Computed values

germanium substituting for indium together with added hydrogen near the amorphous HfO$_{2}$/amorphous In$_{3}$GaZn$_{2}$O$_{8}$ interface, 3.3 Å deep in a-In$_{3}$GaZn$_{2}$O$_{8}$, measured from interface 1 by HSE (remark: one site in one model; a metastable level; the glass itself may hold the carrier; this method missed its lab check) -> E$_{t}$ − E$_{v}$ (+1/0), a-In$_{3}$GaZn$_{2}$O$_{8}$ 1.64 eV
oxygen vacancy with incorporated hydrogen near the interface between amorphous Al$_{2}$O$_{3}$ and the amorphous In$_{3}$GaZn$_{2}$O$_{8}$ beneath it, 5.2 Å deep in a-Al$_{2}$O$_{3}$, measured from interface 1 by r²SCAN (remark: one site in one model; one charge is only metastable; the passivant doesn't stay bonded at the defect; includes a wider rearrangement of the stack; the same calculation in HSE06 missed its lab check) -> E$_{t}$ − E$_{v}$ (+3/+1), a-In$_{3}$GaZn$_{2}$O$_{8}$ 1.99 eV